Computed values

When ZrNi4Zn (space group F-43m) (r2SCAN structure) is calculated with LAK + Boltzmann transport with a constant mean free path (remark: the same calculation in r2SCAN missed its lab check), the ordinary Hall coefficient for ω<sub>cτ</sub> ≪ 1 at 295 K (R<sub>H</sub> < 0 for electrons) is 2.61 ×10⁻¹⁰ m³/C.
When Al1 Pd2 Y1 (space group P6<sub>3</sub>/mmc) (geometry optimized at the r²SCAN level) is calculated with HSE06 + Boltzmann transport with a constant mean free path (remark: the same calculation in r2SCAN missed its lab check; the mean Hall coefficient's sign depends on the scattering that is assumed), the ordinary R<sub>H</sub> (B ∥ a, B → 0, 295 K) is -1.18 ×10⁻¹⁰ m³/C, the low-field ordinary Hall coefficient R<sub>H</sub> at 295 K for B ∥ c is -0.119 ×10⁻¹⁰ m³/C and the direction-averaged ordinary low-field Hall coefficient R<sub>H</sub> at 295 K (negative for electrons) is -0.828 ×10⁻¹⁰ m³/C.
We ran r²SCAN + Boltzmann transport with a constant mean free path on ScNi4As2 (space group P42/mnm) (r2SCAN structure) (remark: this method missed its lab check; the mean Hall coefficient's sign depends on the scattering that is assumed; so anisotropic that a polycrystal's value can lie far from the mean) and found that its ordinary R<sub>H</sub> (B ∥ a, B → 0, 295 K) is -2.81 ×10⁻¹⁰ m³/C, its low-field ordinary Hall coefficient R<sub>H</sub> at 295 K for B ∥ c is -1.93 ×10⁻¹⁰ m³/C and its direction-averaged ordinary low-field Hall coefficient R<sub>H</sub> at 295 K (negative for electrons) is -2.51 ×10⁻¹⁰ m³/C.
When body-centered cubic Hg (geometry optimized at the r²SCAN level) is calculated with LAK + Boltzmann transport with a constant relaxation time (remark: the same calculation in r2SCAN missed its lab check on Hall coefficients for a constant mean free path; the lattice has imaginary phonons at 295 K in one or more functionals), the ordinary Hall coefficient for ω<sub>cτ</sub> ≪ 1 at 295 K (R<sub>H</sub> < 0 for electrons) is -7.08 ×10⁻¹⁰ m³/C.
When delta-Ni<sub>5</sub>Ga<sub>3</sub> (after r2SCAN structural relaxation, unit cell with c < a < b) is calculated with HSE06 + Boltzmann transport with a constant relaxation time (remark: the same calculation in r2SCAN missed its lab check on Hall coefficients for a constant mean free path; a component's sign depends on the scattering that is assumed), the ordinary R<sub>H</sub> (B ∥ a, B → 0, 295 K) is -0.269 ×10⁻¹⁰ m³/C, the ordinary Hall coefficient R<sub>0</sub> at 295 K in a weak field parallel to b (negative for electron-like carriers) is -1.93 ×10⁻¹⁰ m³/C, the low-field ordinary Hall coefficient R<sub>H</sub> at 295 K for B ∥ c is -0.048 ×10⁻¹⁰ m³/C and the direction-averaged ordinary low-field Hall coefficient R<sub>H</sub> at 295 K (negative for electrons) is -0.749 ×10⁻¹⁰ m³/C.
We ran LAK + Boltzmann transport with a constant mean free path on Cu4 Ge4 Lu3 (space group Immm) (relaxed using the r2SCAN functional, a the shortest axis and c the longest) (remark: the same calculation in r2SCAN missed its lab check; a component's sign depends on the scattering that is assumed; so anisotropic that a polycrystal's value can lie far from the mean) and found that its ordinary R<sub>H</sub> (B ∥ a, B → 0, 295 K) is 5.29 ×10⁻¹⁰ m³/C, its ordinary Hall coefficient R<sub>0</sub> at 295 K in a weak field parallel to b (negative for electron-like carriers) is 4.14 ×10⁻¹⁰ m³/C, its low-field ordinary Hall coefficient R<sub>H</sub> at 295 K for B ∥ c is 10.6 ×10⁻¹⁰ m³/C and its direction-averaged ordinary low-field Hall coefficient R<sub>H</sub> at 295 K (negative for electrons) is 6.67 ×10⁻¹⁰ m³/C.
When Cu1 Ga1 Hf1 (space group P6<sub>3</sub>/mmc) (geometry optimized at the r²SCAN level) is calculated with r²SCAN + Boltzmann transport with a constant relaxation time (remark: this method missed its lab check on Hall coefficients for a constant mean free path; the lattice has imaginary phonons at 295 K in one or more functionals), the ordinary R<sub>H</sub> (B ∥ a, B → 0, 295 K) is 0.260 ×10⁻¹⁰ m³/C, the low-field ordinary Hall coefficient R<sub>H</sub> at 295 K for B ∥ c is 5.19 ×10⁻¹⁰ m³/C and the direction-averaged ordinary low-field Hall coefficient R<sub>H</sub> at 295 K (negative for electrons) is 1.90 ×10⁻¹⁰ m³/C.
When Mo1 P1 (space group P-6m2) (geometry optimized at the r²SCAN level) is calculated with LAK + Boltzmann transport with a constant relaxation time (remark: the same calculation in r2SCAN missed its lab check on Hall coefficients for a constant mean free path; the mean Hall coefficient's sign depends on the scattering that is assumed), the ordinary R<sub>H</sub> (B ∥ a, B → 0, 295 K) is 1.04 ×10⁻¹⁰ m³/C, the low-field ordinary Hall coefficient R<sub>H</sub> at 295 K for B ∥ c is -3.41 ×10⁻¹⁰ m³/C and the direction-averaged ordinary low-field Hall coefficient R<sub>H</sub> at 295 K (negative for electrons) is -0.445 ×10⁻¹⁰ m³/C.